DFT results

crystal  space group  case  theory  remark  result
Hf<sub>4</sub>CdC<sub>3</sub>  P6<sub>3</sub>/mmc  in the Ti<sub>4</sub>CdC<sub>3</sub> lattice  DFT (r2SCAN)  -  mean density of states in a window of roughly ±0.4 eV centred on E<sub>F</sub> 0.220 states/eV per atom
Pd<sub>6</sub>MnNiS<sub>8</sub>  P2/m  +1% [100] uniaxial strain, lateral dimensions fixed  BEEF-vdW  -  mean density of states in a window of roughly ±0.4 eV centred on E<sub>F</sub> 0.295 states/eV per atom; spin polarisation near the Fermi level -18.75 %; highest spin magnetic moment among all atomic sites 3.743 μ_B
ordered PtS<sub>0.6</sub>Se<sub>1.2</sub>Te<sub>0.2</sub>  P3m1  +1.5% (0001) biaxial strain  rev-vdW-DF2  -  mean density of states in a window of roughly ±0.4 eV centred on E<sub>F</sub> 0.295 states/eV per atom; strain energy E<sub>s</sub> 4.865 meV atom⁻¹; half-trace of the in-plane stress tensor (compression negative) 2.574 GPa
Pd<sub>8</sub>Mn  I4/mmm  moments aligned ferromagnetically  DFT (LDA)  -  mean density of states in a window of roughly ±0.4 eV centred on E<sub>F</sub> 1.331 states/eV per atom; spin polarisation near the Fermi level 18.17 %; highest spin magnetic moment among all atomic sites 3.545 μ_B
LaOs<sub>4</sub>As<sub>12</sub>  Im-3  -2.4% [111] uniaxial strain, lateral dimensions fixed  optB88-vdW  -  mean density of states in a window of roughly ±0.4 eV centred on E<sub>F</sub> 0.557 states/eV per atom
NiTeO  P4/nmm  -  HSE12s  -  mean density of states in a window of roughly ±0.4 eV centred on E<sub>F</sub> 0.328 states/eV per atom
Mn<sub>13</sub>Co<sub>2</sub>  C2/m  -  DFT (r2SCAN)  doubtful  mean density of states in a window of roughly ±0.4 eV centred on E<sub>F</sub> 0.743 states/eV per atom; spin polarisation near the Fermi level -14.93 %; highest spin magnetic moment among all atomic sites 3.886 μ_B
NbVN<sub>2</sub>  Imm2  -  MS2  -  mean density of states in a window of roughly ±0.4 eV centred on E<sub>F</sub> 0.182 states/eV per atom
HfPdAgAl  F-43m  -  DFT (PBEsol)  -  mean density of states in a window of roughly ±0.4 eV centred on E<sub>F</sub> 0.416 states/eV per atom
W<sub>3</sub>ZrS<sub>8</sub>  P-6m2  -  r²SCAN+D3(BJ)  -  mean density of states in a window of roughly ±0.4 eV centred on E<sub>F</sub> 0.137 states/eV per atom
Zn<sub>7</sub>CuO<sub>8</sub>  P4/mmm  -1% (110) biaxial strain  DFT (r2SCAN)  -  mean density of states in a window of roughly ±0.4 eV centred on E<sub>F</sub> 0.067 states/eV per atom; spin polarisation near the Fermi level -80.87 %; highest spin magnetic moment among all atomic sites 0.648 μ_B; strain energy E<sub>s</sub> 1.862 meV atom⁻¹; half-trace of the in-plane stress tensor (compression negative) -3.136 GPa
Na2FeBr4  Cmmm  spins parallel  BLYP  -  mean density of states in a window of roughly ±0.4 eV centred on E<sub>F</sub> 0.450 states/eV per atom; spin polarisation near the Fermi level -99.97 %; highest spin magnetic moment among all atomic sites 3.459 μ_B
Zr4HfAlN6  C2/m  -  MVS  -  mean density of states in a window of roughly ±0.4 eV centred on E<sub>F</sub> 0.249 states/eV per atom
Al<sub>3</sub>Ga<sub>3</sub>N<sub>5</sub>As  P3m1  -  hybrid DFT (HSE06)  -  mean density of states in a window of roughly ±0.4 eV centred on E<sub>F</sub> 0.083 states/eV per atom
Al<sub>2</sub>B<sub>5</sub>N<sub>4</sub>P<sub>3</sub>  R3m  -  GFN1-xTB (tight binding)  -  mean density of states in a window of roughly ±0.4 eV centred on E<sub>F</sub> 0.091 states/eV per atom
Sc<sub>5</sub>Ga<sub>3</sub>  P6<sub>3</sub>/mcm  -  DFT (r2SCAN)  -  mean density of states in a window of roughly ±0.4 eV centred on E<sub>F</sub> 0.973 states/eV per atom
NbCo6Cu5  Cmmm  on the lattice of NbCo6Al5  HISS  -  mean density of states in a window of roughly ±0.4 eV centred on E<sub>F</sub> 0.317 states/eV per atom; spin polarisation near the Fermi level 4.30 %; highest spin magnetic moment among all atomic sites 2.222 μ_B
TaNb<sub>5</sub>C<sub>6</sub>  Amm2  -  DFT (r2SCAN)  -  mean density of states in a window of roughly ±0.4 eV centred on E<sub>F</sub> 0.718 states/eV per atom
VAu<sub>3</sub>  Pm-3m  ++−− spin pattern  WC  -  mean density of states in a window of roughly ±0.4 eV centred on E<sub>F</sub> 1.244 states/eV per atom; highest spin magnetic moment among all atomic sites 2.443 μ_B; total energy difference ΔE relative to the FM-initialised state 148.9 meV per V atom
RuCoSi<sub>4</sub>  R-3m  -  TPSS  -  mean density of states in a window of roughly ±0.4 eV centred on E<sub>F</sub> 0.397 states/eV per atom
Ti8Co7Ir  I4/mmm  -  DFT (PBEsol)  -  mean density of states in a window of roughly ±0.4 eV centred on E<sub>F</sub> 1.101 states/eV per atom; spin polarisation near the Fermi level 13.51 %; highest spin magnetic moment among all atomic sites 1.036 μ_B
YMn₂C₂  I4/mmm  spins alternating (110) planes  PBEsol+SOC  -  mean density of states in a window of roughly ±0.4 eV centred on E<sub>F</sub> 0.893 states/eV per atom; highest spin magnetic moment among all atomic sites 0.000 μ_B; total energy relative to the ferromagnetically initialized calculation 11.18 meV per Mn atom
Fe<sub>2</sub>PdNi<sub>5</sub>  Pbam  +1% (001) biaxial strain  DFT (r2SCAN)  -  mean density of states in a window of roughly ±0.4 eV centred on E<sub>F</sub> 0.648 states/eV per atom; spin polarisation near the Fermi level -58.79 %; highest spin magnetic moment among all atomic sites 3.202 μ_B
CrPd<sub>9</sub>Ag<sub>2</sub>  P4/mmm  AFM, alternating (100) planes  MVS  -  mean density of states in a window of roughly ±0.4 eV centred on E<sub>F</sub> 1.124 states/eV per atom; highest spin magnetic moment among all atomic sites 3.535 μ_B